## Na2YBiTe4 (P2/m)
DFT-PBEsol results
G_VRH: 17.86 GPa
isotropic Young's modulus in the Voigt–Reuss–Hill (VRH) scheme: 44.89 GPa
ν_VRH: 0.257
speed of sound (longitudinal, polycrystalline): 3.109 km s⁻¹
speed of sound (shear waves, polycrystal): 1.779 km s⁻¹

## Rb4SiCN4 (C2/m)
PET-MAD-S 1.6 (machine-learned potential) results
lowest zone-center optical phonon frequency (negative if imaginary): 49.71 cm^-1